DFT results

According to HSE06+D3(BJ), an O vacancy near the interface of an amorphous HfO2 layer on a WS2 monolayer (at a depth of 3.0 Å in amorphous HfO2 from interface 2, 4-fold coordinated by Hf) (remark: one site in one model; this method missed its lab check) has an isotropic Hf-177 hyperfine coupling of the atom with the most spin (charge state +1) of 110.0 MHz.